Computed values

rhombohedral ZnInGaO4 [R3m], Ca atom occupying an In lattice site (CaIn) by r²SCAN with HSE06 band edges (remark: a further charge may be stable; this method missed its lab check) → upper limit of the stable charge-state range 0.00 e, lowest stable charge state -1 e
α-quartz SiO2, S–vacancy defect pair (SO–VO), net spin 1 μB at charge +1 and 0 μB at charge 0, in a metastable form at charge +1 by r2SCAN meta-GGA (remark: one charge is never the lowest (negative U); such energies were too low in their lab check) → vertical PL energy, conduction band electron captured by the defect at q = +1 4.72 eV, Franck-Condon photoionization energy for electron release from charge 0 6.57 eV, vertical photoionisation energy for hole release from charge state +1 1.88 eV
SiHOC(CH3)(CHC(CH3)(O)) adsorbed on Ru(10-11) by r²SCAN+rVV10//rev-vdW-DF2 (remark: the same calculation in rev-vdW-DF2 missed its lab check; some starts fell apart, so it may be short-lived) → formation energy relative to CH4(g), H2O(g), SiH4(g) and H2(g) 1.79 eV
non-crystalline HfO2 with 6.7 surface OH groups per square nanometer, reaction C4H10O3P* + H* → C4H10 + HO3P* at a full inhibitor layer of butylphosphonic acid (bound by BuPO3H2 + OH* → PC4H10O3* + H2O; 3.3 per nm²), 1.19 nm² cell by r²SCAN+rVV10 (remark: one patch of a glass that a learned potential made; other bonds change too) → q_Bader of the reacting O atom at the transition state -1.20 e, q_Bader of the reacting H atom at the transition state 0.38 e, q_Bader of the reacting C atom at the transition state -0.46 e, q_Bader of the reacting P atom at the transition state 3.55 e